At the PBEsol level, the (112̄0) surface plane of LuCuNI in P3m1 (slab thickness = 7.4 Å) shows a mean distance to the nearest neighbour of 2.121 Å, a distance between the film's outermost nuclei of 6.860 Å and a shortest distance between two atoms of 1.806 Å.
At the PBE level, the (100) surface plane of NbW₂Si₆ in C2/m (slab thickness = 12.0 Å) shows a mean distance to the nearest neighbour of 2.579 Å, a distance between the film's outermost nuclei of 10.42 Å and a shortest distance between two atoms of 2.514 Å.
According to PBE, the (100) surface plane of Al₃B₂P₅ in Imm2 (slab thickness = 3.6 Å) has a mean distance to the nearest neighbour of 2.060 Å, a distance between the film's outermost nuclei of 2.931 Å and a shortest distance between two atoms of 1.874 Å.
At the PBEsol level, the (100) surface of TiSi in Cmmm (12.7 Å film) shows a mean distance to the nearest neighbour of 2.610 Å, a distance between the film's outermost nuclei of 10.90 Å and a shortest distance between two atoms of 2.589 Å.
According to PBE, the (112̄0) surface plane of SiPb in P6₃mc (slab thickness = 8.8 Å) has a mean distance to the nearest neighbour of 2.697 Å, a distance between the film's outermost nuclei of 7.188 Å and a shortest distance between two atoms of 2.684 Å.
At the PBEsol level, the (010) surface plane of ordered PtS₀.₅SeTe₀.₅ in Cm (slab thickness = 3.8 Å) shows a mean distance to the nearest neighbour of 2.323 Å, a distance between the film's outermost nuclei of 3.260 Å and a shortest distance between two atoms of 2.224 Å.
According to PBEsol, the (100) surface plane of ordered Sc₀.₈Al₀.₂N in C2/m (slab thickness = 9.0 Å) has a mean distance to the nearest neighbour of 2.035 Å, a distance between the film's outermost nuclei of 7.682 Å and a shortest distance between two atoms of 1.874 Å.
At the PBE level, the (001) surface plane of rock-salt potassium fluoride (slab thickness = 8.1 Å) shows a mean distance to the nearest neighbour of 2.694 Å, a distance between the film's outermost nuclei of 5.407 Å and a shortest distance between two atoms of 2.684 Å.
According to LDA, the (010) surface plane of ordered PtSSe₀.₅Te₀.₅ in Cm (slab thickness = 3.8 Å) has a mean distance to the nearest neighbour of 2.259 Å, a distance between the film's outermost nuclei of 2.960 Å and a shortest distance between two atoms of 2.206 Å.
At the PBE level, the (112̄0) surface plane of NiAs-type manganese antimonide (slab thickness = 8.2 Å) shows a mean distance to the nearest neighbour of 2.697 Å, a distance between the film's outermost nuclei of 6.310 Å and a shortest distance between two atoms of 2.684 Å.
At the PBEsol level, the (010) surface plane of h-TiAl₂ (slab thickness = 6.0 Å) shows a mean distance to the nearest neighbour of 2.721 Å, a distance between the film's outermost nuclei of 4.192 Å and a shortest distance between two atoms of 2.677 Å.
According to PBE, the (001) surface of TaW2Si6 in Fmmm (6.9 Å film) has a mean distance to the nearest neighbour of 2.556 Å, a distance between the film's outermost nuclei of 4.790 Å and a shortest distance between two atoms of 2.516 Å.
At the LDA level, the (112̄0) surface plane of TlPb in R3̄m (slab thickness = 8.6 Å) shows a mean distance to the nearest neighbour of 3.265 Å, a distance between the film's outermost nuclei of 6.582 Å and a shortest distance between two atoms of 3.190 Å.
According to PBE, the (001) surface of RuIn3 in P42/mnm (3.7 Å film) has a mean distance to the nearest neighbour of 2.718 Å, a distance between the film's outermost nuclei of 3.867 Å and a shortest distance between two atoms of 2.363 Å.
According to PBE, the (001) surface plane of ordered Hf₀.₅Ti₀.₅O₂ in P2/c (slab thickness = 10.2 Å) has a mean distance to the nearest neighbour of 1.901 Å, a distance between the film's outermost nuclei of 9.353 Å and a shortest distance between two atoms of 1.788 Å.
According to PBE, the (001) surface plane of PdNi in Pmmn (slab thickness = 5.4 Å) has a mean distance to the nearest neighbour of 2.516 Å, a distance between the film's outermost nuclei of 3.831 Å and a shortest distance between two atoms of 2.516 Å.
At the PBE level, the (001) surface of Ba2SnO4 in I4/mmm (13.4 Å film) shows a mean distance to the nearest neighbour of 2.285 Å, a distance between the film's outermost nuclei of 10.87 Å and a shortest distance between two atoms of 2.067 Å.
At the PBEsol level, a (001)-cut slab of NaTl (sodium thallide) (~8 Å thick, outermost Na replaced by Mg) shows a mean distance to the nearest neighbour of 3.158 Å, a height between the outermost atoms of 5.982 Å and a distance from a replaced site to the nearest atom of the rest of the film of 3.102 Å.
At the PBE level, a (100) film of LaCoSi (about 8 Å thick (on the ordered crystal's own axes), with Pb for the outermost Si) shows a mean distance to the nearest neighbour of 2.528 Å, a height between the outermost atoms of 7.179 Å and a distance from a replaced site to the nearest atom of the rest of the film of 2.639 Å.
At the PBE+D3(BJ) level, a sheet of Mg2ZnCl6 in C2/m (1 layer) shows a mean distance to the nearest neighbour of 2.487 Å, a height between the outermost atoms of 2.780 Å, a lattice constant a of 3.593 Å and a lattice constant b of 18.65 Å.
At the PBEsol level, the (101̄0) surface plane of ordered Hf₀.₅Zr₀.₅C in R3̄m (slab thickness = 5.7 Å) shows a mean distance to the nearest neighbour of 2.135 Å, a distance between the film's outermost nuclei of 4.384 Å and a shortest distance between two atoms of 2.123 Å.
At the PBE+D3(BJ) level, a free-standing 2D crystal of PtPBr in P3m1 (2 ML) shows a mean distance to the nearest neighbour of 2.483 Å, a height between the outermost atoms of 9.095 Å and a mean spacing of the layers of 6.040 Å.
At the PBE level, the (112̄0) surface plane of ordered InP₀.₅As₀.₅ in R3m (slab thickness = 6.4 Å) shows a mean distance to the nearest neighbour of 2.590 Å, a distance between the film's outermost nuclei of 4.899 Å and a shortest distance between two atoms of 2.543 Å.
At the PBE level, the (010) surface of TiPtSi2 in Pmc21 (4.7 Å film) shows a mean distance to the nearest neighbour of 2.466 Å, a distance between the film's outermost nuclei of 3.809 Å and a shortest distance between two atoms of 2.360 Å.
According to PBEsol, the (10-10) surface of NiCdSn2 in P-3m1 (14.6 Å film) has a mean distance to the nearest neighbour of 2.612 Å, a distance between the film's outermost nuclei of 13.40 Å and a shortest distance between two atoms of 2.536 Å.
At the PBEsol level, a (100)-cut slab of Fe₂Ni₃ (thickness ≈ 7 Å, indexed as {211} in the underlying cubic cell, Pt substituted for the outermost Fe) shows a mean distance to the nearest neighbour of 2.423 Å, a height between the outermost atoms of 6.526 Å and a distance from a replaced site to the nearest atom of the rest of the film of 2.522 Å.
At the PBE level, the (010) surface of TaNbCN in Cm (7.5 Å film) shows a mean distance to the nearest neighbour of 2.138 Å, a distance between the film's outermost nuclei of 5.814 Å and a shortest distance between two atoms of 2.009 Å.
According to PBEsol, the (110) surface plane of PtNi₃Al₄ in P4/mmm (slab thickness = 8.2 Å) has a mean distance to the nearest neighbour of 2.454 Å, a distance between the film's outermost nuclei of 6.434 Å and a shortest distance between two atoms of 2.365 Å.
According to PBE, the (001) surface plane of fcc cadmium metal (slab thickness = 13.5 Å) has a mean distance to the nearest neighbour of 3.179 Å, a distance between the film's outermost nuclei of 11.42 Å and a shortest distance between two atoms of 3.173 Å.
At the PBE level, the (001) surface plane of MnS₂ (manganese disulfide) in Pa3̄ (slab thickness = 5.5 Å) shows a mean distance to the nearest neighbour of 2.241 Å, a distance between the film's outermost nuclei of 4.333 Å and a shortest distance between two atoms of 2.232 Å.
According to PBEsol, the (010) surface plane of ordered TiSi₀.₅Ge₀.₅ in C2/m (slab thickness = 7.3 Å) has a mean distance to the nearest neighbour of 2.613 Å, a distance between the film's outermost nuclei of 5.610 Å and a shortest distance between two atoms of 2.562 Å.
At the PBEsol level, the (110) surface plane of IrCoAl₂ in Fm3̄m (slab thickness = 12.4 Å) shows a mean distance to the nearest neighbour of 2.481 Å, a distance between the film's outermost nuclei of 10.54 Å and a shortest distance between two atoms of 2.415 Å.